Calculations on the (11-20) surface of Cs2FeF6 (P-3m1) (6.1 Å film) with DFT (r2SCAN) yield a largest atomic spin magnetic moment of 3.245 μB.
Calculations on the (010) surface of CrPtNi3 (C2/m) (5.4 Å thick film) with DFT (r2SCAN) yield an average DOS within approximately ±0.2 eV of the Fermi level of 1.542 states/eV per atom.
Calculations on a neutral vacancy on the carbon sublattice (V_C) (next to 6 Hf) in ordered Hf1.5Ti0.5CN (P4/mmm) (32 atoms per supercell, pure elements as reference) with PET-OMat-S (machine-learned potential) yield a formation energy of 2.06 eV.
Calculations on Cs3Bi3S3Te2Se (Cm) with WC (remark: doubtful: it includes the strain energy of another functional's geometry) yield a formation enthalpy of -0.73 eV atom⁻¹.
With DFT (r2SCAN), we obtain for copper on the silver site (Cu_Ag) in AgBC4N4 (P-43m) (sublattice concentration 1/4) a substitution energy of -0.89 eV.
Calculations on a (101)-oriented film of TiHg (~14 Å thick, outermost Hg replaced by Cd) with hybrid DFT (HSE06) (remark: doubtful) yield an E_vac − EF of 4.47 eV.
With hybrid DFT (HSE06), we obtain for a (111)-oriented film of TiRh3 (~13 Å thick, outermost Rh replaced by Zn) an average DOS within approximately ±0.2 eV of the Fermi level of 0.405 states/eV per atom.
With hybrid DFT (HSE06), we obtain for the (11-20) surface of Li2PbF6 (P-31m) (5.0 Å film) a computed bandgap of 4.73 eV.